Simulation summary

| Crystal | Space group | Case | Functional | Remark | Calculated band gap [eV] | measured |
|---|---|---|---|---|---|---|
| ordered Cs$_{0.5}$K$_{0.5}$CdSb | C2/m, no. 12 | - | CAM-B3LYP | - | 3.50 | - |
| CaMgP (100) surface | I4/mmm, no. 139 | film 10.2 angstroms in thickness | DFT (LDA) | - | 0.00 | - |
| CuTa$_{2}$O$_{6}$ (001) surface | P$\bar{1}$, no. 2 | film 5.9 angstroms in thickness | PBEsol+DMFT | not the ground state | 3.33 | bulk CuTa2O6 (phase not stated): band gap = 2.4 eV (approximate) |
| Sc$_{2}$Cu$_{2}$Sn | P4/mbm, no. 127 | - | r2SCAN+SOC | - | 0.00 | - |